DFT results

With DFT (r2SCAN), we obtain for Li3Tl2Br5 (space group C2/m) ((001) in-plane biaxial strain of -0.5%) a static ε_r of 14.6.

Calculations on MgZnAl (space group Cmcm) with PET-OMAD-S (machine-learned potential) (remark: without LO-TO splitting) yield a top zone-centre optical mode of 344 cm-1.

With MS-PBEl, we obtain for Hg5Cu (space group P4/mmm) a density of states within about 0.2 eV of the Fermi energy of 0.328 states/eV per atom.

With DFT (r2SCAN), we obtain for rutile chromium dioxide (remark: not the ground state) a density of states within about 0.2 eV of the Fermi energy of 0.374 states/eV per atom and a maximum local spin moment of 1.826 μB.

Calculations on Zr3Rh2AuAl3 (space group P-62m) with DFT (r2SCAN) yield a bulk resistivity at room temperature of 30.6 μΩ cm.

With SevenNet-0 (machine-learned potential), we obtain for Lu7InO12 (space group Pm) a volume of 12.0 Å^3/atom.

With DFT (PBEsol), we obtain for LaSeO3F (space group P21/m) a formation energy of -2.41 eV atom⁻¹.

Calculations on Ta2AgAl (space group I4/mmm) with DFT-LDA yield a density of states within about 0.2 eV of the Fermi energy of 0.645 states/eV per atom.

With PBEsol+U, we obtain for K2NiF2Br2 (space group C2/m) a magnetization M of 0.29 μB/atom.

With WC, we obtain for Cu5Au (space group C2/m) (on the lattice of Cu5In) a density of states within about 0.2 eV of the Fermi energy of 0.298 states/eV per atom.

With hybrid DFT (HSE06), we obtain for Si4C3Ge (space group P-43m) ((001) in-plane biaxial strain of -3%) (remark: doubtful: the k-mesh, or the interpolation on it, may be too coarse) a density of states within about 0.2 eV of the Fermi energy of 0.083 states/eV per atom.

With hybrid DFT (HSE06), we obtain for Ti3W3Al2C4 (space group P-3m1) a formation energy of -0.42 eV atom⁻¹.